We ran DFT-PBE on AlTiNbO6 (No. 102) and found that its hole effective mass (harmonic mean over directions) is 1.999 m_e. We ran DFT-PBEsol on ordered Sn0.5Si0.5O2 (No. 3) (uniaxial strain ε = +1% along [010]) and found that its hole effective mass (harmonic mean over directions) is 5.146 m_e, its strain energy per atom is 0.007 meV/atom and its uniaxial stress (tension positive) is 0.321 GPa. When KBiZr2O6 (No. 25) (+3.6% [010] uniaxial strain, lateral dimensions fixed) is calculated with DFT-PBE (remark: doubtful), the hole effective mass (harmonic mean over directions) is 1.944 m_e and the strain energy per atom is 10.70 meV/atom. When ZrTi5N4O6 (Cm) is calculated with DFT-PBEsol, the hole effective mass (harmonic mean over directions) is 0.854 m_e.